DFT results

At the SevenNet-0 (machine-learned potential) level, Hf2Ti2N3 (No. 12) shows a lowest optical phonon at the zone centre (negative if imaginary) of 99.68 cm⁻¹.
According to PBEsol, ordered Al0.25In0.75P0.25As0.25Sb0.5 (No. 38) has a bulk modulus of 53 GPa.